DFT-PBEsol predicts that Co at the (20-21)[1-210] symmetric tilt grain boundary in hcp Ru (1.39 solute atoms per nm²) (remark: the same calculation in r2SCAN missed its lab check) has a segregation energy from its most stable site in bulk Ru (negative if bound) (most stable site) of -0.34 eV.